Computed values

According to r2SCAN+rVV10, ScCo4Zn (space group F-43m) (+3% uniaxial strain along [111]) has a net magnetization of 0.97 μB per atom.

According to SevenNet-l3i5+D3(BJ) (machine-learned potential), LaAuO (space group P4/nmm) has a V/N of 20.1 Å^3/atom.